DFT results

When a neutral Al vacancy in InAlSb2 [R3m] (28-atom cell, from the pure elements) is calculated with SevenNet-l3i5 (machine-learned potential), the formation energy is 1.1 eV.